Computed values

* reconstruction of the F-bearing fluorinated (10-10) face of hexagonal wurtzite ZnO, after HF adsorption (0.7 molecules nm⁻²), surface area of 1.34 nm² per cell: r2SCAN+rVV10 (remark: a rebuilt layer, which a real surface needn't reach) average Bader charge on added H atoms coordinated to 1 O 0.58 e, average H-O distance for added H with 1 bonded O neighbors 0.963 Å
* I adsorbed on clean Pt(111), coverage 11.2 nm⁻², surface area of 0.80 nm² per cell: r2SCAN+rVV10 (remark: a rebuilt layer, which a real surface needn't reach; r2SCAN+rVV10's magnetism here may be an artefact) avg. Bader charge of added I (bonded to 2 Pt, ≥1 of them > 0.6 Å above it) 0.11 e, average I-Pt bond length for added I bonded to 2 Pt (at least one of them more than 0.6 Å above the I) 2.633 Å